formula  symmetry  theory  formation energy relative to the convex hull [meV per atom]  ρ [g/cm^3]
trigonal CeCl6PbTl  P-31c  r2SCAN+U  51  4.01